Calculated properties

At the r2SCAN level, rhombohedral CsLi6BiO6 (R-3m) shows a dNN(Li–O) of 1.98 angstrom, a dNN(Bi–O) of 2.14 angstrom and a dNN(Cs–Li) of 3.06 angstrom.
At the r²SCAN+rVV10 level, tetragonal Ca4ScTe5 (I4/mmm) shows a dNN(Sc–Te) of 2.98 angstrom and a dNN(Ca–Te) of 3.08 angstrom.
According to r2SCAN, monoclinic W2Fe3Ir4 (C2/m) has a minimum Ir–Ir interatomic distance of 2.65 angstrom, a dNN(Fe–Ir) of 2.67 angstrom and a dNN(W–Ir) of 2.67 angstrom.
At the r2SCAN level, monoclinic CaZnSi2O6 (C2/c) shows a dNN(Si–O) of 1.61 angstrom, a dNN(Zn–O) of 1.90 angstrom and a dNN(Ca–O) of 2.28 angstrom.